formula & space group & functional & density [g/cm³] & energy above competing phases [meV/atom] & cohesive energy [eV/atom] \\
\hline
La2Mg2GeO7 & P-421m & r2SCAN & 4.93 & 101 & 5.91 \\